| Formula | System | Functional | Remark | Result |
|---|---|---|---|---|
| Si DB (back bonds: 2 Ge, 1 O) near the HfO₂/SiO₂/Si₀.₇₅Ge₀.₂₅(001) interface (Si₀.₇₅Ge₀.₂₅ pseudomorphic to Si) | 0.4 Å into the Si0.75Ge0.25 from interface 4, the lower (001) face of Si0.75Ge0.25 against SiO2, total charge 0, reaction: Si-H + HF → Si-F + H2 | DFT-HSE06 | one path at one site in one model; the molecule starts bonded to another atom; an end point may not be fully relaxed; not checked against measurements | forward barrier 1.90 eV |
| a Si dangling bond (backed by three Si) near the interface of SiO2 on Si0.75Ge0.25(001) strained to Si | 0.8 Å into the Si0.75Ge0.25 from interface 2, total charge -1, reaction: Si-H → H in one of that atom's back bonds | DFT-HSE06 | one path at one site in one model; a carrier stays in the bands, so the reacting atoms have another charge; this method missed its lab check | forward barrier 1.76 eV; reverse barrier 0.30 eV; reaction energy (final less initial state) 1.46 eV |
| regular O atom near the a-HfO₂/a-InGa₃Zn₂O₈ interface | 0.7 Å into the amorphous InGa3Zn2O8 from interface 1, total charge +1, reaction: O-H → H on another O, sought towards the channel's middle | DFT-r2SCAN | one path at one site in one model; not checked against measurements | forward barrier 0.66 eV; reverse barrier 0.55 eV; reaction energy (final less initial state) 0.11 eV |
| Si(001) surface covered with Si₄O₅N₂ | Si dangling bond (backed by three Si, a model of the Pb1 centre) near the interface, 1.0 Å into the Si from interface 2, total charge 0, reaction: Si• + H2 → Si-H + H | LC-ωPBE | one path at one site in one model; the released atom ends up bonded, not free; the same calculation in HSE06 missed its lab check | forward barrier 1.13 eV; reverse barrier 0.61 eV; reaction energy (final less initial state) 0.53 eV |
| O vacancy near the interface of monoclinic HfO₂(001) on amorphous SiO₂ | 0.2 Å into the monoclinic HfO2 from interface 1, total charge +2, reaction: H in the O vacancy + H on a nearby anion → the vacancy + H2 | DFT-r2SCAN | one path at one site in one model; the bonds that change differ from those named; may include a change elsewhere in the stack; more than one step, with one saddle converged; not checked against measurements | forward barrier 2.40 eV; reverse barrier 4.12 eV |
| regular In-O bond near the a-HfO₂/a-In₂O₃ interface | 0.5 Å into the amorphous In2O3 from interface 1, total charge 0, reaction: among the atoms of In-O + H2, a step that breaks In-O, In-O, In-O, In-O, In-O, In-O and H-H and forms In-O, In-O, In-O, In-H, In-H, In-O, In-O, In-O and O-H | DFT-HSE06 | one path at one site in one model; a more direct path may be much lower; may include a change elsewhere in the stack; not checked against measurements | forward barrier 0.87 eV; reverse barrier 1.72 eV |
| regular Al-O bond near the a-Al₂O₃/a-InGaZn₄O₇ interface | 2.9 Å into the amorphous Al2O3 from interface 1, total charge 0, reaction: Al-O + H2O → Al-OH + H-O | HISS | one path at one site in one model; the bonds that change differ from those named; more than one step, with one saddle converged; not checked against measurements | forward barrier 1.23 eV; reverse barrier 0.92 eV |
| C dangling bond back-bonded to three Si atoms near the interface of SiO₂ on the polar (0001) and (000-1) faces of 4H-SiC | 0.8 Å into the 4H-SiC from interface 2, the C face, (000-1), of 4H-SiC against SiO2, total charge 0, reaction: C• + H2O → C-OH + H | DFT-HSE06 | one path at one site in one model; not checked against measurements | forward barrier 2.43 eV; reverse barrier 0.87 eV; reaction energy (final less initial state) 1.56 eV |
| regular Si-Si bond site in the near-interface region of Si(001) with a nitrided SiO₂ dielectric | 1.2 Å into the Si from interface 1, total charge 0, reaction: Si-Si + NH3 → Si-NH2 + H-Si | DFT-r2SCAN | one path at one site in one model; not checked against measurements | forward barrier 2.09 eV; reverse barrier 1.41 eV; reaction energy (final less initial state) 0.67 eV |
| oxygen vacancy (V_O) in the vicinity of the SiO₂/GaN(11̄00) interface | 0.7 Å into the amorphous SiO2 from interface 1, total charge +1, reaction: H in the O vacancy → the vacancy + H on a nearby anion | HISS | one path at one site in one model; not checked against measurements | forward barrier 1.67 eV; reverse barrier 0.55 eV; reaction energy (final less initial state) 1.12 eV |
| threefold-coordinated Ga atom with one dangling bond and three N neighbours, near the interface between Si₃N₄ and the polar faces of GaN | 0.6 Å into the GaN from interface 1, the Ga face, (0001), of GaN against Si3N4, total charge 0, reaction: among the atoms of Ga-H + HF, a step that breaks Ga-H, Ga-F, Si-F and N-H and forms Ga-F and H-H | HISS | one path at one site in one model; a more direct path may be much lower; not checked against measurements | forward barrier 1.62 eV; reverse barrier 1.03 eV |
| Si dangling bond with two N and one O back bonds near the Si(001)/Si₂N₂O interface | 3.5 Å into the amorphous Si2N2O from interface 1, total charge 0, reaction: Si• + H2 → Si-H + H | r²SCAN+rVV10 | one path at one site in one model; not checked against measurements | forward barrier 0.24 eV; reverse barrier 0.09 eV; reaction energy (final less initial state) 0.15 eV |